DFT results

crystal & symmetry & case & functional & remark & result \\
\hline
α-cristobalite SiO2(101) with 2.4 OSiMe3 and 2.4 OH per nm² & - & F atom (bonded to Si of the surface; one of 2 alike) of reacted ClF3 (split into CH3Cl (with CH3 from the slab, with no bond to the surface), CH3F (with CH3 from the slab, with no bond to the surface) and 2 × F (on Si)), coverage 0.61 per nm² & r²SCAN+rVV10 & one of several forms of this termination; other products may be lower & bond length F-Si (to the surface) 1.60 Å; height above the adsorbate-free surface's top heavy atom -1.5 Å \\
diamond cubic Si & Fd-3m & In on Si's site next to interstitial F, charge 0, C1 but nearly Cs symmetry & PBEsol at r²SCAN's lattice & - & bond length F-Si (at the defect, 64-site cell, one k-point) 1.677 Å \\